Within DFT-PBE, monoclinic Sr<sub>2</sub>HoBiO<sub>6</sub> (P2<sub>1</sub>/c) is found to have a formation energy of -2.43 eV per atom.
Within DFT (r2SCAN), Nb4O5 (Cmmm) is found to have a formation energy of -2.39 eV per atom.
monoclinic ordered LuOI<sub>0.5</sub>Br<sub>0.5</sub> (P2/m) was studied in HSEsol, where its formation energy equals -2.96 eV per atom.
triclinic SbB<sub>3</sub>S<sub>6</sub> (P-1) was studied in DFT (r2SCAN), where its formation energy equals -0.45 eV per atom.
Within r2SCAN+rVV10, TiNbSe4 (P2/m) is found to have a formation energy of -1.13 eV per atom.
Within DFT-PBE, Ti5Ga3 (I4/mcm) is found to have a formation energy of -0.43 eV per atom.
orthorhombic K<sub>2</sub>AgAuS<sub>2</sub> (Pmma) was studied in DFT (r2SCAN), where its formation energy equals -0.83 eV per atom.
Within DFT (r2SCAN), rhombohedral RbSbTe<sub>2</sub> (R-3m) is found to have a formation energy of -0.61 eV per atom.
Within DFT (r2SCAN), Ca5Bi3Br (P63/mcm) is found to have a formation energy of -1.30 eV per atom.
Ag2Te4IBr (C2) was studied in r2SCAN+rVV10, where its formation energy equals -0.14 eV per atom.
Experiment gives SrP2O6 (phase not stated) a formation enthalpy of -2.831 eV/atom (derived from vapour pressure data, Knudsen effusion). monoclinic SrP<sub>2</sub>O<sub>6</sub> (strontium metaphosphate) (C2) was studied in DFT (r2SCAN), where its formation energy equals -2.68 eV per atom.
Within hybrid DFT (HSE06), orthorhombic CsCuCd<sub>2</sub>Se<sub>3</sub> (Ama2) is found to have a formation energy of -0.78 eV per atom.
Within DFT (r2SCAN), tetragonal Zr<sub>2</sub>FeCo<sub>2</sub>NiSi<sub>4</sub> (P-4m2) is found to have a formation energy of -0.71 eV per atom.
Within DFT (r2SCAN), monoclinic ordered Ba<sub>0.5</sub>Sr<sub>0.5</sub>Fe<sub>2</sub>O<sub>4</sub> (P2<sub>1</sub>) is found to have a formation energy of -2.15 eV per atom.
cubic Ti<sub>3</sub>Pt<sub>4</sub>As<sub>4</sub> (P-43m) was studied in DFT (r2SCAN), where its formation energy equals -0.81 eV per atom.
Within DFT-PBE, tetragonal Eu<sub>3</sub>SiO<sub>5</sub> (I4/mcm) is found to have a formation energy of -2.86 eV per atom.
hexagonal BeN<sub>2</sub> (beryllium dinitride) (P6<sub>3</sub>/m) was studied in r2SCAN+rVV10, where its formation energy equals -0.36 eV per atom.
hexagonal ThNi<sub>2</sub>H<sub>2</sub> (P6/mmm) was studied in DFT (r2SCAN), where its formation energy equals -0.39 eV per atom.
Within r2SCAN+rVV10, triclinic AgFeCl<sub>6</sub> (P-1) is found to have a formation energy of -0.76 eV per atom.
Within PBE+U, NaCa2Fe2O5 (C2) is found to have a formation energy of -2.25 eV per atom.
Within DFT (r2SCAN), Sc6Mg2H11 (P3m1) is found to have a formation energy of -0.63 eV per atom.
Within DFT-PBE, Cs5Pt4Tl (I-4) is found to have a formation energy of 0.15 eV per atom.
Within r2SCAN+D4, triclinic AgSO<sub>4</sub> (silver(II) sulfate) (P-1) is found to have a formation energy of -0.93 eV per atom.
Within DFT (r2SCAN), V<sub>5</sub>SiB<sub>2</sub> T2 phase is found to have a formation energy of -0.76 eV per atom.
ScMgAl (P-62m) was studied in DFT-PBE, where its formation energy equals -0.22 eV per atom.
Within DFT (r2SCAN), hexagonal Hf<sub>2</sub>BeAl<sub>3</sub> (P6<sub>3</sub>/mmc) is found to have a formation energy of -0.42 eV per atom.
trigonal Co<sub>2</sub>UO<sub>6</sub> (P-31m) was studied in hybrid DFT (HSE06), where its formation energy equals -2.11 eV per atom.
LuPtGa (Pnma) was studied in DFT (r2SCAN), where its formation energy equals -1.18 eV per atom.
Measurements on ThC2 (C2/c) find a formation enthalpy of -117.2 kJ/mol (monoclinic, 298 K). Within r2SCAN+rVV10, alpha-thorium dicarbide (C2/c) is found to have a formation energy of -0.40 eV per atom.
Experimentally, Ag2Se (P212121) has a formation enthalpy of -9 kcal/mol (298 K). tetragonal Ag<sub>2</sub>Se (silver selenide) (P-4m2) was studied in DFT-PBE, where its formation energy equals 0.05 eV per atom.
USbSe (P4/nmm) was studied in DFT (r2SCAN), where its formation energy equals -1.22 eV per atom.
Within r2SCAN+U, monoclinic Ba<sub>2</sub>VO(AsO<sub>4</sub>)<sub>2</sub> (P2<sub>1</sub>) is found to have a formation energy of -2.41 eV per atom.